crystal & space group & system & functional & remark & result \\
\hline
monoclinic hafnium oxide & - & substitutional magnesium on the hafnium site complexed with substitutional tungsten on the hafnium site, charge +1, spin 1/2, about C1 symmetry, nucleus: Hf with 7 O at 2.04 to 2.24 Å, 2.24 Å from the atom with the most spin & HSE06 hybrid DFT & this charge is never the stable one; the isotropic part lacks core polarization & ¹⁷⁷Hf A-tensor eigenvalue of smallest magnitude -13.5 MHz; principal component of A(¹⁷⁷Hf) with the second-largest magnitude -14.3 MHz; ¹⁷⁷Hf A-tensor eigenvalue of largest magnitude -15.9 MHz \\
zinc blende indium phosphide & - & substitutional magnesium on the indium site complexed with interstitial hydrogen, charge 0, C3v symmetry, local vibrational mode: the highest of 8, mainly a stretch of P-H & r2SCAN meta-GGA & the cell may be too small & deuterium isotopic shift Δν in the harmonic approximation (D substituted for the defect H) -700.1 cm⁻¹; ratio of harmonic wavenumbers before and after replacing the H atom in the defect with deuterium 1.395 \\
amorphous InGaZnO4 & - & reaction Zn-O + CH3OH → Zn-OCH3 + H-O of one molecule with one Zn-O bond, at one 2.01 Å bond picked as typical, with the attacked Zn bonded to 4 O, and the leaving O to 2 Zn and 2 In at angles of 107°, 118° and 127° to the bond, in the product & r2SCAN+rVV10 & a learned potential made the glass; other bonds change too; the molecule falls apart with no barrier & d(Zn–O) between the attacked and leaving atoms 3.46 angstrom; Zn–O_mol distance at the attacked Zn 2.22 angstrom; internuclear distance r from the transferred H to the O of the attacking molecule 3.12 angstrom; internuclear distance r from the migrating H to the leaving-group O 0.98 angstrom \\
a 6-layer stack of BN in Ab Bc Ca Bc Ca Bc stacking & - & sites lettered from the bottom, anions in capitals & r2SCAN+rVV10 & not checked against measurements & valence band maximum at the K point with respect to the top-surface vacuum level -5.970 eV; VBM weight on layer 1 from the bottom 100 %; VBM weight on layer 2 from the bottom 0.00 %; VBM weight on layer 3 from the bottom 0.00 %; VBM weight on layer 4 from the bottom 0.00 %; VBM weight on layer 5 from the bottom 0.00 % \\
bilayer of GaSe-type Ga2SSe (S-Ga-Ga-Se from the bottom) in AbbA BaaB stacking & - & site letters run upward through the stack, cations lowercase and anions uppercase & optB86b-vdW & not checked against measurements; sensitive to the choice of valence shells & van der Waals gap (distance between facing atomic planes) 3.206 angstrom \\
wurtzite aluminum nitride & P63mc & substitutional cadmium on the aluminum site, charge 0, spin 1/2, about C3v symmetry, nucleus: Al with 4 N at 1.87 to 1.90 Å, 1.9 Å from the atom with the most spin, mean of 3 alike & DD-PBE0 on HSE06 geometries & - & e²qQ/h of ²⁷Al 5.05 MHz; net unpaired spin inside the atomic Voronoi polyhedron -0.003 electrons \\
Rh(PF3)2 adsorbate on Rh(100) & - & - & rev-vdW-DF2 & a ligand is bound by another atom than usual & minimum Rh(ads)-Rh(surf) bond distance 2.54 angstrom; nearest surface Rh distance from adsorbate P 2.27 angstrom; Rh–F bond length in the adsorbate 2.33 angstrom; maximum F–P bond distance in the adsorbate 1.70 angstrom \\
P on Ir's site in amorphous Ir45Ta55 & - & mean over sites & r2SCAN meta-GGA & not checked against measurements; a learned potential made the glass; only 1 site gave a value; sites were chosen for an easy hop of the host's atom & impurity–vacancy binding energy with a neighboring V_Ir (positive values mean attraction) 0.30 eV; energy barrier for hopping into an adjacent Ir vacancy 0.11 eV \\
SiO2(101) (α-cristobalite, single SiOH: 4.9 nm⁻²) & - & O atom (in C5H5MgO3; bonded to 2 O) of the adsorbed product of the step O-Mg(C5H5)* + O3 → O-Mg(C5H5O3)* (earlier: MgCp2 binds at O-H and loses Cp as CpH), coverage 0.61 × 10¹⁴ cm⁻² & PBEsol ΔSCF on r2SCAN+rVV10 geometries & its lab check passed, but had no case like this; the product may have lower forms; less sure, as electrons probably drifted into a level that the hole pulls down & O 1s BE (vs. E_vac of the adsorbate-free surface, one-point calibration to experiment) 539.39 eV; XPS chemical shift of O 1s from the substrate component 1.45 eV \\
diamond cubic silicon & - & substitutional boron atom complexed with a substitutional gallium atom, total magnetic moment 1 μB for q = -1 and 0 μB for q = -2 & DD-r2SCAN + one-dimensional multiphonon theory with HSE06 coupling & the pair isn't bound at some charges; the carrier changes its orbital on the way; from an extrapolated curve; other routes probably dominate; such values missed their lab check badly, and real capture can be far faster & direct multiphonon electron capture cross-section at 300 K, charge state -1 3.1e-20 cm² \\
hydrogen-terminated Ge(110) surface & - & neutral Bi atom on Ge's site, 1.36 nm² simulation cell & HSE06-D3(BJ)//r2SCAN+rVV10 & r2SCAN+rVV10 missed its lab check & segregation energy, 6th atomic layer → first (top) atomic layer (negative = favourable) -0.12 eV; E(layer 2) − E(layer 6) -0.10 eV; energy change on moving the atom from the sixth layer to the third layer 0.01 eV; E_seg(6→4), negative = favourable -0.02 eV; sixth-to-top-layer segregation energy, site H evolved as ½ H2 (negative = favourable) -1.67 eV \\
isolated Hf adatom at a close-packed step edge of Pt(100) & - & - & transition-state theory on r2SCAN+rVV10 & this method missed its lab check on barriers; the adatom is metastable, as it's lower once it enters or rearranges the surface; the program warned about an electronic state & single-path hop rate of a step-attached adatom along the step foot at 25 °C 0.0036 s⁻¹; single-path hop rate of a step-attached adatom along the step foot at 100 °C 3.6 s⁻¹; single-path hop rate of a step-attached adatom along the step foot at 250 °C 9500 s⁻¹; single-path hop rate of a step-attached adatom along the step foot at 400 °C 750000 s⁻¹ \\
(110) surface of MgF2 & - & ligand transfer F* + BCl3 → Cl* + BFCl2, which hands Cl to a top Mg atom (originally bonded to 5 F), in-plane supercell area: 1.58 nm2 & HSE06-D3(BJ)//r2SCAN+rVV10 & not checked against measurements & energy of the most stable bound state found, relative to the separated reactants -1.28 eV \\
polar orthorhombic HfO2 (space group 29) with cation-site Pr at 6.25% and compensating O vacancies on 1.56% of the O sublattice & - & unstressed, a single quasi-random Hf30Pr2O63 supercell, uniform P reversal in which polar and spacer layers trade places & DFT-LDA & not checked against measurements & energy of the polarization-reversed state with respect to the starting state, for a fixed dopant arrangement 26.2 meV per formula unit; switched charge density along c divided by two (P_s) 50.4 μC/cm2 \\
clean Ru(0001) & - & gain peak (mostly the antisymmetric deformation of CH3 bonded to C) in the infrared difference spectrum (after less before, reacting groups only, field normal to the surface, 20 cm-1 line width) of the step ZnEt* → Zn* + Et* (earlier: ZnEt2 dissociates at its bond to Et), slab model with a cell area of 1.0 nm² & r2SCAN+rVV10 & not checked against measurements; the product may have lower forms & per-cell gain in infrared absorption intensity, given as that of one equally tall line 2.1 km/mol \\
sapphire (alumina) & - & substitutional magnesium on the aluminum site complexed with substitutional nitrogen on the oxygen site, charge +2, C1 symmetry, atom: the defect's N, with 2 O, 2 Al and 1 Mg as neighbours & r2SCAN meta-GGA & - & Einstein wavenumber ν̃_E in the stiffest direction with the remaining atoms held fixed 759 cm⁻¹; Einstein-oscillator wavenumber ν̃_E for one atom vibrating along its second-stiffest axis in an otherwise rigid lattice 652 cm⁻¹; lowest principal Einstein frequency of the atom with the rest of the lattice held fixed 561 cm⁻¹ \\
aqueous [Hf(H3SiO4)(OH)2(H2O)3]⁺ & - & distorted octahedral, singlet, ligand bound by 1 O, protonated at O ×3; ligand, in any protonation state: silicate & ωB97M-V/SMD//B3LYP-D4 with no outer waters & - & Wiberg bond index between Hf and the ligand O atom 0.75; lowest Hf–OH Wiberg bond index 0.91; largest Wiberg index between hafnium and any coordinated OH⁻ 0.92; minimum Hf–water Wiberg bond order 0.32; Hf–H₂O Wiberg bond order (highest value) 0.35 \\
copper(I) iodide & F-43m & shear plane (111), shear direction [1-10], remaining stresses zero & GGA-PBEsol & - & true stress in shear at 21% strain 2.19 GPa; true stress in shear at 24.5% strain 2.40 GPa; true stress in shear at 28% strain 2.57 GPa; true stress in shear at 31.5% strain 2.68 GPa; true stress in shear at 35% strain 2.75 GPa; true stress in shear at 38.5% strain 2.78 GPa \\
amorphous InGaO_x (In/Ga = 1/2) & - & O atom (bonded to 2 In and 1 Ga; 3.34 Å from the defect) at interstitial H (charge -1; as H on metal; nearest metals Ga at 1.7 Å, In at 1.9 Å, Ga at 3.0 Å, Ga at 3.3 Å and In at 3.3 Å) & r2SCAN meta-GGA & such values missed their lab check; a learned potential made the glass; usually not the lowest form at this charge & C_Q(¹⁷O) 5.56 MHz; EFG tensor asymmetry 0.46 \\
layered hexagonal ZnO co-doped with 16.7 cat% Li and 16.7 cat% In, held flat & - & zero stress, one Zn32Li8In8O48 special quasirandom structure (SQS) & GGA-PBEsol & not checked against measurements & a lattice parameter 3.471 angstrom; lattice constant c 4.484 angstrom \\
t-phase HfO2 (space group P42/nmc) with 12.5 cation% Ti & - & polar-phase (001) in-plane lattice, ε_∥ = +2%, this phase in its lowest-energy epitaxial orientation, single quasirandom Hf28Ti4O64 supercell & HSE06 on r2SCAN+rVV10 geometries & the same calculation in r2SCAN+rVV10 missed its lab check; the tetragonal cell is distorted, and is tetragonal only on average & ΔE relative to the polar Pca2_1 film 5.6 meV per formula unit \\
4H-SiC & P63mc & B on C's site, 4H polytype, charge 0, nearly C3v symmetry, atom: the defect's B, with 4 Si as neighbours & r2SCAN meta-GGA & - & largest principal self-force constant with all other atoms frozen 25.7 eV/Å²; on-site IFC (intermediate axis, other atoms fixed) 21.5 eV/Å²; on-site force constant along the softest direction (all other atoms fixed) 13.8 eV/Å² \\
copper dialuminide & I4/mcm & C-F interstitial pair, θ-phase supercell with 96 lattice sites, C–F distance 3.85 Å, 1 shared host neighbour, 5 Al around C and 2 around F & RPBE on rescaled r2SCAN geometries & not checked against measurements; the interaction reaches far, so further shells and periodic images may matter & binding energy (positive for attraction) 0.129 eV \\
Ru diffusion along the Rh(111)/N-terminated TiN(111) coincidence interface & - & commensurate 16:13 interface supercell, rotated 13.9°, TiN strained -0.4%/-0.4% & RPBE & the same calculation in r2SCAN missed its lab check; an idealized interface & E(substitutional Ru) − E(most stable Ru state there) 0.00 eV; energy of the Ru–vacancy complex on Rh sites above the most stable Ru configuration there 0.30 eV \\